Calculated properties

At the RPBE on r2SCAN geometries level, Sb substituting for Zr in amorphous Ni50Zr50 (sample mean, one value per site) (remark: the same calculation in r2SCAN missed its lab check; a learned potential made the glass; only 2 sites gave a value; sites were chosen for an easy hop of the host's atom) shows a Q − Q_self for the vacancy hop, with Zr as the self-diffusing atom (barrier difference less binding) of 0.07 eV. According to r2SCAN meta-GGA, Ag substituting for Zr in amorphous ZrB2 (sample mean, one value per site) (remark: not checked against measurements; a learned potential made the glass; some hops differ from the host atom's; some hops end in hardly any well; sites were chosen for an easy hop of the host's atom) has a Q − Q_self for the vacancy hop, with Zr as the self-diffusing atom (barrier difference less binding) of -1.26 eV.